| Crystal | Symmetry | Theory | Result |
|---|---|---|---|
| MnSbSe | P2₁/c, no. 14 | r2SCAN meta-GGA | net magnetic moment μ 1.33 μB per atom |
| WCo₂Ni | I4/mmm, no. 139 | r2SCAN meta-GGA | ρ × λ (worst axis) 15.0 ×10⁻¹⁶ Ω m² |